First-principles data

With HSE, we obtain for In3NP2 (11-20) (P3m1) (3.9 Å slab) an ionization energy of 6.01 eV.
Calculations on a freestanding sheet of BP with GGA-PBE yield an ionization energy of 5.13 eV.
Calculations on Sr3AlN3 (0001) (P63/m) (13.3 Å slab) with HSE06@PBE yield an ionization energy of 4.15 eV.
With PBE+D3(BJ), we obtain for a freestanding sheet of In2GaSe3 (Cm) (2 layers thick) an ionization energy of 5.58 eV.
Calculations on Bi2O2Te (100) (I4/mmm) (3.9 Å slab) with GGA-PBE yield an ionization energy of 4.49 eV.
With GGA-PBEsol, we obtain for the (010) surface of SnGe2C3 (Imm2) (5.0 Å film, hydrogen-capped) an ionization energy of 4.41 eV.
Calculations on M'-LuTaO4 (010) (10.8 Å slab) with GGA-PBE yield an ionization energy of 7.50 eV.
Calculations on a sheet of BiSbSe2Te (P2/m) (2 layers) with HSE06@PBE yield an ionization energy of 5.45 eV.
Calculations on a sheet of BiSbTe3 (P2/m) (2 layers) with PBE+D3(BJ) yield an ionization energy of 4.78 eV.
Calculations on a freestanding sheet of ordered W0.5Mo0.5O3 (Pm) (1-layer) with PBE0@PBE (remark: doubtful) yield an ionization energy of 10.24 eV.
With GGA-PBE, we obtain for Cs2O (11-20) (R-3m) (4.3 Å slab) an ionization energy of 2.10 eV.
With r²SCAN+D3(BJ), we obtain for a freestanding sheet of Hf3S2Se2Te2 (C2/m) (1-layer) an ionization energy of 4.95 eV.
With LDA, we obtain for ordered Cd0.4Zn0.6S0.8Se0.2 (11-20) (R3m) (7.9 Å slab) an ionization energy of 6.02 eV.
Calculations on the (101) surface of argutite (GeO2) (7.3 Å slab) with GGA-PBE yield an ionization energy of 7.03 eV.
With GGA-PBE, we obtain for AlVO4 (100) (I-4m2) (7.4 Å slab) an ionization energy of 7.97 eV.
Calculations on LiBeAs (100) (P4/nmm) (11.3 Å slab) with GGA-PBE yield an ionization energy of 4.18 eV.